DFT results

At the ωB97M-V/C-PCM//B3LYP-D4 level, the aqueous oxidation of the Si-H bond of SiH(OH)2-H by HO2⁻ (3 further explicit waters, etchant at 1 mol/L, multistep oxidation) (remark: this method missed its lab check) shows a Gibbs free energy of association of the separated reactants into the reactant complex at 25 °C of -19.3 kJ mol⁻¹, a ΔG of TS1 for Si-O bond formation at 25 °C with respect to the separate reactants of 12.9 kJ mol⁻¹, a relative Gibbs energy of the intermediate adduct (25 °C, separated reactants taken as zero) of -8.6 kJ mol⁻¹ and a ΔG of the product complex vs. separated reactants (25 °C) of -455.2 kJ mol⁻¹.
At the PBE0-D3(BJ)/SMD//B3LYP-D4 level, water attack on cluster-modeled GeO2 (Ge(OH)3-OGe(OH)3) with Ge-O bond rupture in aqueous solution (associative mechanism, in pure water, 6 extra water molecules treated explicitly) (remark: this method missed its lab check) shows a Gibbs free energy of association of the separated reactants into the reactant complex at 25 °C of -7.2 kJ mol⁻¹, a ΔG of TS1 for Ge-O bond formation at 25 °C with respect to the separate reactants of 15.6 kJ mol⁻¹, a ΔG for forming the first intermediate, an adduct, from the separate reactants at 25 °C of 13.3 kJ mol⁻¹, a G_rel of intermediate 2 (adduct, 25 °C, reference: reactants at infinite separation) of 32.6 kJ mol⁻¹, a Gibbs energy ΔG at 25 °C of the third intermediate (an adduct) referenced to infinitely separated reactants of 25.0 kJ mol⁻¹ and a free energy of the Ge–O bond-breaking transition state TS4 relative to the isolated reactants at 25 °C of 26.9 kJ mol⁻¹.
According to ωB97M-V/SMD//B3LYP-D4, the aqueous cleavage of the In-O bond of In(OH)2(H2O)-OIn(OH)2(H2O) (a cluster model of In2O3) by NH3 (3 further explicit waters, etchant at 1 mol/L, a path on which the metal first binds the new group) (remark: this method missed its lab check; includes the metal's uptake of water; the metal may hold too few waters; forms with a further bridge, which can be much lower, were left out) has a Gibbs free energy of association of the separated reactants into the reactant complex at 25 °C of -40.9 kJ mol⁻¹ and a ΔG of TS1 for In-N bond formation at 25 °C with respect to the separate reactants of -22.0 kJ mol⁻¹.
According to r2SCAN-D4/SMD//B3LYP-D4, the aqueous cleavage of the Hf-O bond of HfF3-OHf(OH)3 (a cluster model of HfO2) by F⁻ (3 further explicit waters, etchant at 1 mol/L, a path on which the metal first binds the new group) (remark: this method missed its lab check; includes the metal's uptake of water; the metal may hold too few waters; forms with a further bridge, which can be much lower, were left out) has a Gibbs free energy of association of the separated reactants into the reactant complex at 25 °C of -98.1 kJ mol⁻¹, a ΔG of TS1 for Hf-F bond formation at 25 °C with respect to the separate reactants of -74.5 kJ mol⁻¹, a ΔG(INT) relative to isolated reactants (bond unbroken, new metal-bound group other than H₂O, T = 25 °C) of -160.1 kJ mol⁻¹, a relative free energy of TS2 at 25 °C (Hf-O cleavage, separated reactants taken as zero) of -92.7 kJ mol⁻¹ and a ΔG of the product complex vs. separated reactants (25 °C) of -121.3 kJ mol⁻¹.
At the LC-ωPBE-D3(BJ)/SMD//B3LYP-D4 level, water attack on the SiN_x model cluster Si(NH2)3-NH2 in the aqueous phase with rupture of the Si–N bond (associative mechanism, in pure water, 2 extra water molecules treated explicitly) (remark: this method missed its lab check) shows a Gibbs free energy of association of the separated reactants into the reactant complex at 25 °C of 15.1 kJ mol⁻¹, a ΔG of TS1 for Si-O bond formation at 25 °C with respect to the separate reactants of 79.9 kJ mol⁻¹, a relative Gibbs energy of the intermediate adduct (25 °C, separated reactants taken as zero) of -4.9 kJ mol⁻¹, a relative free energy of TS2 at 25 °C (Si-N cleavage, separated reactants taken as zero) of 0.8 kJ mol⁻¹ and a ΔG of the product complex vs. separated reactants (25 °C) of -46.1 kJ mol⁻¹.
According to ωB97M-V/SMD//B3LYP-D4, Si–O bond scission in aqueous Si(OSiH3)2Cl-OSiH3, a molecular model of SiO2, by H2O with the aid of H3PO4 (3 additional explicit water molecules, 1 M etchant, associative mechanism) (remark: this method missed its lab check) has a Gibbs free energy of association of the separated reactants into the reactant complex at 25 °C of 30.5 kJ mol⁻¹, a G_rel of intermediate 2 (adduct, 25 °C, reference: reactants at infinite separation) of 45.5 kJ mol⁻¹ and a Gibbs free energy of TS3 (Si-O bond cleavage) relative to the separated reactants at 25 °C of 56.7 kJ mol⁻¹.
At the ωB97M-V/SMD//B3LYP-D4 level, the aqueous cleavage of the Si-C bond of SiF3-CH=CH2 (a cluster model of a low-k film, as made or after a plasma) by F⁻ (3 additional explicit water molecules, 1 M etchant, associative mechanism) (remark: this method missed its lab check) shows a Gibbs free energy of association of the separated reactants into the reactant complex at 25 °C of 32.1 kJ mol⁻¹, a ΔG for forming the first intermediate, an adduct, from the separate reactants at 25 °C of -15.7 kJ mol⁻¹, a relative free energy of TS2 at 25 °C (Si-O bond formation, separated reactants taken as zero) of 6.8 kJ mol⁻¹, a G_rel of intermediate 2 (adduct, 25 °C, reference: reactants at infinite separation) of 2.5 kJ mol⁻¹, a Gibbs energy of the third transition state relative to the separated reactants (Si-C breaking and H transfer, 25 °C) of 97.4 kJ mol⁻¹ and a ΔG of the product complex vs. separated reactants (25 °C) of -111.6 kJ mol⁻¹.
At the r2SCAN-D4/SMD//B3LYP-D4 level, the aqueous oxidation of the Si-Si bond of SiHF-Si on an edge of a ten-atom cage cut from silicon and capped with H, as on a (100) face (a cluster model of silicon) by peracetic acid with HF (3 further explicit waters, etchant at 1 mol/L, its parts already together, multistep oxidation) (remark: this method missed its lab check) shows a Gibbs free energy of association of the separated reactants into the reactant complex at 25 °C of 20.9 kJ mol⁻¹, a relative Gibbs energy of the intermediate adduct (25 °C, separated reactants taken as zero) of 40.9 kJ mol⁻¹, a ΔG(TS2) vs. separated reactants (Si–O formation, Si–Si and O–O scission, H transfer, 25 °C) of 34.8 kJ mol⁻¹ and a ΔG of the product complex vs. separated reactants (25 °C) of -470.8 kJ mol⁻¹.